| Formula | Space group | Case | Theory | Remark | Result |
|---|---|---|---|---|---|
| the aqueous cleavage of the Si-H bond of SiH(SiH3)2-H (a cluster model of silicon) by F⁻ with NH4⁺ | - | 3 further explicit waters, etchant at 1 mol/L, its parts already together, associative path | r2SCAN-D4/SMD//B3LYP-D4 | this method missed its lab check | ΔG‡ at 25 °C (maximum rise in G from the reactants or any prior minimum) 88.1 kJ mol⁻¹; log10(k_Eyring/s⁻¹) per bond at 25 °C with 1 mol/L pre-associated etchant -2.6 |
| clean W(110) surface | - | HfCl4 adsorbed on a full inhibitor layer of methanesulfonic acid (bound by MeSO3H → CH3SO3* + ½ H2; 6.1 per nm²), 1.48 nm² supercell | rev-vdW-DF2//r2SCAN+rVV10 | not checked against measurements | non-dissociative adsorption energy (negative if bound) -0.92 eV |
| ordered In0.125Al0.875N | #8 | beryllium substitutional on indium (Be(In)), ordered alloy, chemical potentials referenced to the elemental phases | r2SCAN with HSE06 band edges | not checked against measurements | defect formation enthalpy with the Fermi energy at midgap -1.56 eV; preferred defect charge q with the electron chemical potential at mid-gap -1 e |
| B-substituted wurtzite Ga0.75Sc0.25N (4.17% cation-site substitution) | - | stress-free, single Ga34Sc12B2N48 special quasirandom structure, collective polarization reversal through the hexagonal-BN-like intermediate | GGA-PBEsol | - | half of the polarisation reversal 2P_s along the c-axis 122.2 μC/cm² |
| breaking of the Si-C bond by H2O attack on SiF3-CH3 (a molecular model of low-k organosilicate) in aqueous media | - | 1 further explicit water, in pure water, associative path | ωB97M-V/SMD//B3LYP-D4 | this method missed its lab check; a lower path may exist | ΔG‡ at 25 °C (maximum rise in G from the reactants or any prior minimum) 180.9 kJ mol⁻¹; decadic logarithm of the Eyring–Polanyi rate per bond in s⁻¹ at 25 °C in neat water -18.9 |
| Cl-covered Si(001)-2×1 | - | reaction AsH3(g) + Cl* → AsH2* + HCl(g) (exchange with a surface group; the two bonds swap partners) at a surface Ge atom next to Si, 2.36 nm² cell | HSE06-D3(BJ)//r2SCAN+rVV10 with a CCSD(T) cluster correction | not checked against measurements; includes a rearrangement after desorption | overall energy barrier including desorption (largest rise from any state to a subsequent one) 0.96 eV |
| CaSi2 | R-3m | stoichiometric crystal | r2SCAN + transition-state theory with r2SCAN vibrations | this method missed its lab check on diffusion in compounds; a lower path may exist | Ea of Si net-transport diffusivity (not tracer) at 300 °C, ⊥ c 1.35 eV; base-10 logarithm of the in-plane (basal) diffusion coefficient of Si for net transport rather than tracer motion, in cm²/s, at 100 °C -19.8; base-10 logarithm of the in-plane (basal) diffusion coefficient of Si for net transport rather than tracer motion, in cm²/s, at 300 °C -13.4; base-10 logarithm of the in-plane (basal) diffusion coefficient of Si for net transport rather than tracer motion, in cm²/s, at 400 °C -11.7; basal-plane Arrhenius prefactor of the net-transport diffusivity of Si, not tracer 0.03 cm²/s; Va of basal-plane D_Si (net-transport diffusivity, not tracer) 0.34 atomic volumes |
| interstitial H in a non-crystalline In-Ga-Zn mixed oxide (In:Ga:Zn = 2:1:2 by moles of metal) | - | realization no. 5 of the 161-atom cell | DD-PBE0 + transition-state theory with r2SCAN prefactors | a learned potential made the glass; the activation energy is too high, to judge by measurements | common logarithm of the defect's diffusion coefficient in cm² s⁻¹, charge state +1, 100 °C -20.5; common logarithm of the defect's diffusion coefficient in cm² s⁻¹, charge state +1, 200 °C -16.5; common logarithm of the defect's diffusion coefficient in cm² s⁻¹, charge state +1, 300 °C -13.9; common logarithm of the defect's diffusion coefficient in cm² s⁻¹, charge state +1, 400 °C -12.0 |
| diamond cubic Si | Fd-3m | In on Si's site next to interstitial Si, charge +1, C3v symmetry | HSE06 at r2SCAN's lattice | - | Si–In bond length at the defect (64-site supercell, single k-point) 2.495 Å |
| a free-standing (110) film of 8 cation layers cut from polar orthorhombic (Pca21) ZrO2 | - | polar axis c, with 3 HF taken up on each face per 37 Å² cell | one-shot HSE06 on r2SCAN+rVV10 orbitals and geometries | not checked against measurements | surface energy σ (mean of both faces, relative to the crystal and free HF at 0 K) -0.97 J/m^2; energy above the monoclinic bulk (space group P21/c), with HF referenced to the free molecule at 0 K -218.3 meV per cation; polymorph energy of the bulk from which the slab was cut, measured from the monoclinic (P21/c) bulk 62.4 meV per cation; adsorption energy per HF relative to the bare film (negative if favorable) -1.933 eV |
| gas-phase dissociation GeEt3 → GeEt2 + C2H5 | - | - | PBE0-D3(BJ)//ωB97X-D3(BJ) | not checked against measurements | bond dissociation energy (BDE) at 0 K 1.96 eV |
| wurtzite-type AlN with magnesium substituted on 16.7% and zirconium on 16.7% of the cation sites | - | (0001) film, -1% epitaxial strain, one Al32Mg8Zr8N48 SQS supercell | r2SCAN+rVV10 | - | mean Z* of N normal to the c axis -2.69 e; mean Z*33 of N (3 ∥ c) -2.85 e |